monoclinic Cd₃MgZn₂Se₅Te (Cm, #8), shear strain of +2.25% between the [100] and [010] directions by r2SCAN → CBM effective mass 0.12 m_e